FeCoNi2B4 [Pmm2]
functional: DFT (PBEsol)
density of states within about 0.2 eV of the Fermi level: 0.474 states/eV per atom
spin polarisation near the Fermi level: 0.37 %
largest spin moment on one atom: 1.133 μB